Simulation summary

## Al$_2$Au$_5$Mn (No. 55)
r²SCAN results
absolute local spin moment on Mn including SOC: 4.06 μB

## Cl$_6$Fr$_2$NaYb (No. 225)
r2SCAN+rVV10 results
absolute local spin moment on Yb including SOC: 0.82 μB